Task: estimate the PET-OMat-S (machine-learned potential) result for monoclinic HfWV2Si4 (Pm, monoclinic).
Answer: energy of formation -0.4 eV/atom

Task: estimate the PBE+U result for monoclinic Sr2Ca2Mn9O17 (C2, monoclinic).
Answer: energy of formation -2.3 eV/atom

Task: estimate the LDA result for tetragonal Li2Hf2O5 (P4/mmm, tetragonal).
Answer: energy of formation -3.2 eV/atom

Q: What does PBEsol give for Nd2CuS4 (I4/mmm)?
A: The energy of formation is -1.5 eV/atom.